Calculated properties

compound, space group, method, result
ScNi₂Al₄, Pnma, r2SCAN, number of electrons in occupied 3d states per Sc atom 2.0; EF-referenced center of mass of the occupied Sc 3d partial DOS -2.00 eV; number of electrons in occupied 3d states per Ni atom 8.9; EF-referenced center of mass of the occupied Ni 3d partial DOS -2.29 eV; number of electrons in occupied 3p states per Al atom 2.3; EF-referenced center of mass of the occupied Al 3p partial DOS -3.53 eV
Ti₃NbO₈, P2/m, r²SCAN+U, mean Bader effective charge QB of Ti 2.38 e; mean Bader effective charge QB of Nb 2.70 e; mean Bader effective charge QB of O -1.23 e